Simulation summary

At the r2SCAN level, tetragonal Sc2MnRh5B2(110) in P4/mbm (outermost layer a half-occupied layer of Mn, subsurface ScRh2) shows a work function φ of 3.92 eV.
According to r2SCAN, hexagonal Nd2Zn6Ge3(0001) in P-62m (outermost layer Nd2Zn3, subsurface Zn3Ge3) has a work function φ of 3.58 eV.
According to r2SCAN, the (001) surface of Sc4CON2 in I4/mmm (ending in Sc2CO over Sc2N2) has a work function φ of 3.44 eV.
According to r2SCAN+rVV10, anti-Th3P4-type Tb4Bi3(100) (outermost layer a half-occupied layer of Bi, subsurface 2 Tb) has a work function φ of 3.46 eV.
According to r2SCAN, hexagonal LaAuGe(10-10) in P63mc (outermost layer a half-occupied layer of La, subsurface AuGe) has a work function φ of 1.86 eV.
According to r2SCAN, tetragonal Nb4CoSi(001) in P4/mcc (outermost layer a half-occupied layer of CoSi, subsurface 4 Nb) has a work function φ of 4.27 eV.
At the r2SCAN level, cubic Mn2NbAl(111) in Fm-3m (outermost layer Mn, subsurface Al) shows a work function φ of 3.26 eV.
According to r2SCAN, tetragonal Sc4MgPd5(110) in P4/mmm (outermost layer Sc4MgPd5, subsurface Sc4MgPd5) has a work function φ of 3.70 eV.
At the r2SCAN level, monoclinic Ca4Ir8As7(100) in P21/m (outermost layer a half-occupied layer of Ca, subsurface As) shows a work function φ of 3.73 eV.
At the r2SCAN level, orthorhombic Sc5AsSe4(001) in Immm (outermost layer a half-occupied layer of ScSe, subsurface Se) shows a work function φ of 2.76 eV.
According to r2SCAN, trigonal SrMgAu2Ga2(10-10) in P-3m1 (outermost layer a half-occupied layer of SrMg, subsurface AuGa) has a work function φ of 3.16 eV.
At the r2SCAN level, the (311) surface of HfMo2 in Fd-3m (ending in Mo over Hf) shows a work function φ of 3.88 eV.
At the r2SCAN level, the (111) surface of YCuAgIn in F-43m (ending in Y over Cu) shows a work function φ of 2.62 eV.
At the r2SCAN level, cubic Laves phase HfCo2(100) (outermost layer a half-occupied layer of Hf, subsurface 2 Co) shows a work function φ of 3.82 eV.
At the r2SCAN level, the (101) face of tetragonal titanium trialuminide (TiAl3) in I4/mmm (outermost layer Al, subsurface Al, Al, Ti, Al, Al, Al and Ti) shows a work function φ of 4.54 eV.
According to r2SCAN, orthorhombic PuCoAl(010) in Amm2 (outermost layer Pu, subsurface Co) has a work function φ of 2.97 eV.